PET-MAD-S 1.6 (machine-learned potential) gives Sn2GeSi21 (Cmm2) a compression modulus of 75 GPa.
PET-MAD-S 1.6 (machine-learned potential) predicts that zinc-blende GaAs has a compression modulus of 63 GPa. As measured, GaAs (F-43m) has a bulk modulus of 75.5 GPa (zincblende, 300 K).
PET-MAD-S 1.6 (machine-learned potential) gives Ga$_4$Sb$_3$Bi (Pmm2, orthorhombic) a compression modulus of 46 GPa.
DFT-PBE gives Pb2SeS (P4/mmm) a compression modulus of 49 GPa.
MACE-MPA-0 (machine-learned potential) gives Pb$_2$TiSnO$_6$ (I4mm, tetragonal) a compression modulus of 76 GPa.
PET-OMat-S (machine-learned potential) predicts that HfZr3Al4N8 (P-3m1) has a compression modulus of 227 GPa.
PET-MAD-S 1.6 (machine-learned potential) gives ZnAg3 (Imm2) a compression modulus of 87 GPa.
PET-OMat-S (machine-learned potential) predicts that AlN (F-43m) has a compression modulus of 190 GPa. As measured, AlN (wurtzite, P63mc) has a bulk modulus of 209.5 GPa (derived from measured elastic constants).
SevenNet-l3i5 (machine-learned potential) predicts that In3GaN4 (P-43m) has a compression modulus of 138 GPa.
PET-MAD-S 1.6 (machine-learned potential) predicts that ordered AlP$_{0.5}$Sb$_{0.125}$As$_{0.375}$ (R3m, rhombohedral) has a compression modulus of 69 GPa.
DFT-PBE gives ordered K$_{1.5}$Rb$_{0.5}$NiO$_2$ (Amm2, orthorhombic) a compression modulus of 26 GPa.
MACE-MPA-0 (machine-learned potential) gives FePd (P63/mmc) a compression modulus of 164 GPa.